Calculated properties

At the r²SCAN level, hexagonal Ca6AuSb2 (space group P-62m, #189) shows an a of 8.286 Å, a lattice parameter c of 4.606 Å, a ρ of 4.129 g/cc, an avg. NN distance r_NN of 3.201 Å and a shortest nearest-neighbor distance of 3.082 Å. According to rSCAN, Mg2SbPO6 (space group Cmcm) (remark: doubtful: it includes the strain energy of another functional's geometry) has a heat of formation of -2.59 eV per atom. According to r²SCAN, an Al substitutional on Zn (site 2 of 3) in monoclinic Zn3S2Se (space group P21, #4) (1 in every 12 substituted) has an a of 3.947 Å, a lattice parameter b of 6.321 Å, a lattice parameter c of 10.21 Å, an average distance from the dopant site to its 4 nearest neighbors of 2.349 Å and a volumetric strain based on volume per atom of 1.158 %. At the HSE level, a Te substitutional on Sb in tetragonal ordered AlAs0.2Sb0.8 (space group I-4, #82) (1 in every 16 substituted) (remark: doubtful: the k-mesh, or the interpolation on it, may be too coarse) shows a calculated width of the largest electronic gap close to E_F of 1.694 eV. According to EAM (force field), tetragonal Ag7Cu3 (space group P4mm, #99) has a polycrystalline shear modulus in the Voigt-Reuss-Hill approximation of 31.76 GPa, a modulus of elasticity (Hill average) of 87.03 GPa, a second-order elastic constant C11 of 159.2 GPa, a second-order elastic constant C12 of 74.69 GPa, a second-order elastic constant C13 of 103.2 GPa and a second-order elastic constant C33 of 124.4 GPa. At the GGA-PBEsol level, Be2SnSiP4 (space group I-4) shows a bulk modulus K of 87 GPa. At the N12 level, tetragonal Fe4CoGa (space group P4/mmm, #123) shows a net magnetization of 1.77 μB per atom. At the r²SCAN level, a Zn substitutional on In in a sheet of InCl3 (indium(III) chloride) (1 in every 8 substituted) shows an a of 6.424 Å, a separation of the outermost nuclei along the surface normal of 2.908 Å, an average distance from the dopant site to its 6 nearest neighbors of 2.435 Å and a relative variation of the area per atom of -1.313 %.